| compound | symmetry | method | formation energy per atom [eV/atom] |
|---|---|---|---|
| Li2GeTeO6 | C2, #5 | r2SCAN | -1.7 |
| CuFeSeS | Pna21 | r2SCAN | -0.4 |
| Pb2HfF8 | Pnma | HSE06 | -3.1 |
| Mn2NiAl | Pmma | r2SCAN+rVV10 | -0.3 |
| Ni2MnN | Pbcm, #57 | r2SCAN+rVV10 | -0.3 |
| UCa2O4 | Pbam, #55 | r2SCAN+U | -3.4 |
| AlKS2 | I-42d, #122 | r2SCAN+rVV10 | -1.5 |
| Co9P | C2/m, #12 | r2SCAN | 0.0 |
| RbFe2F7 | Ima2 | r2SCAN+U | -2.8 |
| ThBi2O4Se | P4/mmm, #123 | r2SCAN | -2.2 |
| HgPdF6 | R-3m | LDA | -1.5 |
| AuCsBr4 | P21/c, #14 | PBE | -0.8 |